CaAg2 (Imma, #74) by r2SCAN meta-GGA -> density 6.15 g/cm³, energy above competing phases -27 meV/atom, cohesive energy 2.89 eV/atom, states at Fermi level 0.36 per eV per atom